Calculated properties

## Sr2CoTcO6 (P-1, #2)
r2SCAN+U results
formation energy per atom: -2.3 eV atom⁻¹

## Sr2MnTaO6 (I4/m, #87)
DFT-r2SCAN results
formation energy per atom: -3.0 eV atom⁻¹

## NbO2 (P63/mmc, #194)
DFT-r2SCAN results
formation energy per atom: -2.4 eV atom⁻¹
measured: NbO2 (I41/a): formation enthalpy -795.7 kJ/mol (298 K)

## LaNbC2 (P63/mmc, #194)
DFT-r2SCAN results
formation energy per atom: -0.4 eV atom⁻¹

## C4O2S4 (P21/c)
r2SCAN+D4 results
formation energy per atom: -0.2 eV atom⁻¹

## BaTe2 (C2/c, #15)
DFT-r2SCAN results
formation energy per atom: -1.4 eV atom⁻¹

## TiCo7 (Fm-3m, #225)
DFT-r2SCAN results
formation energy per atom: -0.1 eV atom⁻¹

## Ruddlesden–Popper antiperovskite Li7O2Br3
r2SCAN0 results
formation energy per atom: -1.9 eV atom⁻¹

## CuNi(CN2)2 (P21/c, #14)
r2SCAN+rVV10 results
formation energy per atom: 0.1 eV atom⁻¹

## CaCu2 (Imma)
DFT-PBE results
formation energy per atom: -0.1 eV atom⁻¹

## Mn3Cl8 (C2/m, #12)
r2SCAN+rVV10 results
formation energy per atom: -1.5 eV atom⁻¹

## Mn3Al8O18 (P-1, #2)
r2SCAN+U results
formation energy per atom: -2.9 eV atom⁻¹